Q: What does r2SCAN shifted to the HSE06 gap give for Sr$_{2}$RhH$_{7}$ [C2/c]?
A: The refractive index along the b axis at 589 nm is 2.08, the index of refraction at 50° to the a-axis for a wavelength of 589 nm is 2.09 and the 589 nm refractive index for polarization 26° off the c-axis is 2.10.

Q: What does r2SCAN shifted to the HSE06 gap give for RbCrIO$_{6}$ [C2]?
A: The 589 nm refractive index for polarization 16° off the c-axis is 1.78, the refractive index n at 16° from [010] (λ = 589 nm) is 1.96 and the index of refraction at 23° to the a-axis for a wavelength of 589 nm is 2.01.

Q: What does r2SCAN shifted to the HSE06 gap give for KHClF [Ima2]?
A: The index of refraction along a at a wavelength of 589 nm is 1.48, the refractive index along the b axis at 589 nm is 1.51 and the n$_{c}$(589 nm) is 1.53.

Q: What does r2SCAN shifted to the HSE06 gap give for Na$_{4}$FeO$_{4}$ (sodium ferrate(IV)) [P-1]?
A: The 589 nm refractive index for polarization 6° off the c-axis is 1.73, the refractive index n at 32° from [010] (λ = 589 nm) is 1.97 and the index of refraction at 48° to the a-axis for a wavelength of 589 nm is 2.06.